Simulation summary

At the r2SCAN+U level, KCo2F6 [F-43m] shows a calculated E_gap of 0.88 eV.

According to r2SCAN+rVV10, ZrCu2Si2 [I4/mmm] has a calculated E_gap of 0.00 eV.

According to HSE06, ZnWO4 [P3_121] has a calculated E_gap of 6.41 eV.

At the HSE06 level, AlBAs2 [I-42d] shows a calculated E_gap of 1.43 eV.

At the r2SCAN level, K2CdNiF6 [Fm-3m] shows a calculated E_gap of 3.21 eV.

At the HSE06 level, NiVF6 [R-3] shows a calculated E_gap of 3.31 eV.

According to r2SCAN+rVV10, MnVO4 [I4_1md] has a calculated E_gap of 0.00 eV.

According to GW (G0W0@r2SCAN), RbSbF6 [R-3] has a calculated E_gap of 10.51 eV.

According to HSE06, RbLiMnO2 [P-4m2] has a calculated E_gap of 1.46 eV.

At the HSE06 level, CsNaHfF6 [R3] shows a calculated E_gap of 8.80 eV.

Experiment gives BaS (Fm-3m) a band gap of 3.8 eV (rock salt). At the HSE06 level, B1 BaS shows a calculated E_gap of 3.12 eV.

According to HSE06, LuBiF6 [P-6] has a calculated E_gap of 6.84 eV.

According to r2SCAN, LaOs2As2 [I4/mmm] has a calculated E_gap of 0.00 eV.

According to HSE06, BeH(BH4) [C2] has a calculated E_gap of 6.89 eV.

According to HSE06, Na3VO4·3H2O [R3] has a calculated E_gap of 5.71 eV.

According to HSE06, Al2MoO6 [P4_2/mnm] has a calculated E_gap of 2.21 eV.

At the HSE06 level, Si9Sb [P-3m1] shows a calculated E_gap of 0.96 eV.

According to HSE06, stannite-type CuZn2InSe4 has a calculated E_gap of 1.48 eV.

According to HSE06, RbPbSb [P-4m2] has a calculated E_gap of 0.68 eV.

At the PBE level, TmB3O6 [R3] (remark: 4f levels left out) shows a calculated E_gap of 5.24 eV.

According to HSE06, HfBrCl [P2_1/m] has a calculated E_gap of 1.11 eV.

At the r2SCAN level, TlCuS [Pnma] shows a calculated E_gap of 0.09 eV.

According to HSE06, LiBF4 [I-42m] has a calculated E_gap of 11.43 eV.

At the HSE06 level, LaLuAl2O6 [R3] shows a calculated E_gap of 6.76 eV.